{"formula": "KLi2PS4(100) surface", "sg": "I-42m, no. 121", "case": "13.0 Å thin film", "xc": "PBE", "E_vac − E_CBM [eV]": 3.35}
{"formula": "InGaS2", "sg": "R3m, no. 160", "case": "freestanding sheet, 1L nanosheet", "xc": "vdW-DF", "remark": "doubtful", "E_vac − E_CBM [eV]": 4.79}
{"formula": "CsLuS2(11-20) surface", "sg": "R-3m, no. 166", "case": "5.9 Å thin film", "xc": "r2SCAN", "E_vac − E_CBM [eV]": 1.81}
{"formula": "zinc oxide (ZnO)", "sg": "F-43m, no. 216", "case": "(110) surface, 6.4 Å thin film", "xc": "PBEsol", "E_vac − E_CBM [eV]": 4.70, "measured": "ZnO (P63mc): electron affinity = 4.35 eV (approximate)"}
{"formula": "mercuric sulfate (HgSO4)", "sg": "Pmn2_1, no. 31", "case": "(100) surface, 9.8 Å thin film", "xc": "PBE", "E_vac − E_CBM [eV]": 6.06}
{"formula": "Mo3S4SeTe", "sg": "Cm, no. 8", "case": "freestanding sheet, 1L nanosheet", "xc": "optB86b-vdW", "remark": "doubtful", "E_vac − E_CBM [eV]": 3.95}
{"formula": "In2AlSb3(100) surface", "sg": "I-4m2, no. 119", "case": "9.1 Å thin film", "xc": "LAK", "E_vac − E_CBM [eV]": 3.78}
{"formula": "WMoSe4", "sg": "C2/m, no. 12", "case": "freestanding sheet, number of layers: 3", "xc": "r2SCAN", "E_vac − E_CBM [eV]": 3.95}
{"formula": "Sn5S2Se3(11-20) surface", "sg": "R-3m, no. 166", "case": "8.4 Å thin film", "xc": "PBE", "E_vac − E_CBM [eV]": 3.72}
{"formula": "Ga2SeS", "sg": "P-3m1, no. 164", "case": "freestanding sheet, number of layers: 3", "xc": "PBEsol+D3(BJ)", "remark": "doubtful", "E_vac − E_CBM [eV]": 4.09}
{"formula": "Ga3ScAl2N6(10-10) surface", "sg": "P31m, no. 157", "case": "4.9 Å thin film", "xc": "PBE", "E_vac − E_CBM [eV]": 4.05}
{"formula": "alpha-hafnium nitride bromide", "case": "freestanding sheet, number of layers: 2", "xc": "PBE+D3(BJ)", "E_vac − E_CBM [eV]": 3.97}
{"formula": "rock-salt lead sulfide(110) surface", "case": "12.7 Å thin film", "xc": "PBE", "E_vac − E_CBM [eV]": 3.39, "measured": "PbS (Fm-3m): electron affinity = 4.6 eV (300 K)"}
{"formula": "Al2PSb(11-20) surface", "sg": "P3m1, no. 156", "case": "6.1 Å thin film", "xc": "LDA", "E_vac − E_CBM [eV]": 4.77}
{"formula": "lead selenide (PbSe)", "case": "film with its surfaces parallel to the (001) planes, t ≈ 9 Å, outermost Pb atoms replaced with Ba", "xc": "WC", "E_vac − E_CBM [eV]": 2.37}
{"formula": "indium phosphide (InP)", "case": "film with its surfaces parallel to the (110) planes, t ≈ 8 Å, outermost In atoms replaced with Y", "xc": "PBE", "E_vac − E_CBM [eV]": 3.85}